Crystal  Space group  Case  Theory  Remark  Work function Φ [eV]
NaOsOCl4  C2/m  sheet, 1 layer  optB88-vdW  -  7.05
MgTiN2  R-3m  (10-10) surface, 6.1 Å film  DFT-r2SCAN  -  4.26
TiVS3  P21/m  (100) surface, 11.4 Å film  DFT-r2SCAN  doubtful  5.05
Ca-Sc-Pd compound Ca2ScPd3  P4/mmm, #123  (101) face, 9.6 Å thin film  r2SCAN+SOC  -  3.27
chromium titanium hafnium nitride CrTiHfN3  P3m1, #156  (11-20) face, 9.2 Å thin film  HSE03  not the ground state; doubtful: this k-mesh is coarse for a metal  3.08
AuCu3-type TmPt3  -  (111) face, 4.7 Å thin film  DFT-r2SCAN  -  4.10
Zr-Co-Zn compound ZrCoZn  P-62m, #189  (10-10) face, 11.7 Å thin film  rVV10  -  3.96
WRu2Si  -  (110) film, about 8 Å thick (on the ordered crystal's own axes)  DFT-PBEsol  -  4.76